An O atom (neighbours Ga at 1.96 Å (which has 5 O), Zn at 2.04 Å (4 O), Zn at 2.10 Å (5 O), In at 2.17 Å (6 O); 2.57 Å from the defect) at interstitial H (charge 0; as H on metal; nearest metals Zn at 1.7 Å, Zn at 1.8 Å, Ga at 2.9 Å, Zn at 3.4 Å and Zn at 3.5 Å) in amorphous InGaZnO4 generated with a cooling rate of 3 K/ps was studied in LAK on r2SCAN geometries (remark: a learned potential made the glass; this form is never the stable one in HSE06), where its isotropic component of the ¹⁷O hyperfine tensor equals -15.1 MHz, its smallest-magnitude principal value of the ¹⁷O hyperfine tensor equals -4.4 MHz, its ¹⁷O hyperfine coupling Ayy (intermediate-magnitude principal value) equals -4.6 MHz and its largest-magnitude principal value of the ¹⁷O hyperfine tensor equals -36.3 MHz.